PET-OMAD-S+D3(BJ) (machine-learned potential) gives a sheet of RhTeBr (C2/m) (2 layers) a cleavage energy of 0.8 J m⁻². HSEsol predicts that the (010) face of intermetallic Sc2MnRh3 (Cmmm, orthorhombic) (19.7 Å film) has a near-Fermi-level density of states (DOS, window half-width ≈ 0.2 eV) of 0.298 states/eV per atom, a spin polarization P close to the Fermi level of -7.28 % and a maximum spin magnetic moment on a single atom of 4.274 μB. Stillinger-Weber (force field) predicts that Zn2Hg3Se2Te3 (Cm, monoclinic) has a volume of 29 Å^3/atom. DFT (PBEsol) predicts that CaRbCO3F (P-6m2, hexagonal) has an E_form of -2.5 eV atom⁻¹. DFT (r2SCAN) predicts that α-WB has a lattice constant a of 3.129 Å, a lattice constant c of 16.90 Å, a ρ of 15.63 g/cm³, an average nearest-neighbor distance ⟨dNN⟩ of 2.102 Å and a minimum distance between any two atoms of 1.888 Å. As measured, it has a = 3.115, c = 16.92 Å (α-MoB type, tetragonal) and a density of 16 g/cm³ (δ, tetragonal). DFT (r2SCAN) gives SrInAlTe4 (strontium indium aluminum telluride) (P4/nbm, tetragonal) an E_form of -1.0 eV atom⁻¹. DFT (PBEsol) gives a (001) slab of intermetallic Zn3In (about 8 Å thick) a computed band gap of 0.0 eV. DFT (LDA) gives antimony replacing phosphorus (Sb_P) (next to 3 Al and 1 In) in Al3InP2As2 (Cm, monoclinic) (1 in 8) (remark: doubtful: it includes the strain energy of another functional's geometry) an energy of substitution of 0.9 eV.